DFT results

## H2S-covered zinc-blende ZnS(110) (one molecule per topmost Zn, degree of dissociation into SH and H equal to 1/3), band of the less bonded S-H stretch of hydrogen-bonded SH2 bonded to Zn (2 modes per cell) at the reacting site before the step S-H* + MoO2Cl2 → S-MoO2Cl* + HCl, in-plane cell area of 1.2 nm²
r²SCAN+rVV10 results
remark: rough for a hydrogen-bonded group
band position with Morse anharmonic correction: 2307 cm^-1

## hydroxyl-covered (0001) face of alpha-Al2O3 with 15.3 bridged OH groups/nm², band of the O-H stretch of weakly hydrogen-bonded OH bonded to two Al (the higher in wavenumber of 2 such; one mode per cell) at the reacting site before the step O-H* + O-SiMe2(NMe2)* → (O)2SiMe2* + HNMe2 (earlier: SiMe2(NMe2)2 binds at O-H and loses NMe2 as HNMe2), in-plane cell area of 1.4 nm²
r²SCAN+rVV10 results
remark: such values missed their lab check in r2SCAN+rVV10; rough for a hydrogen-bonded group
band position with Morse anharmonic correction: 3704 cm^-1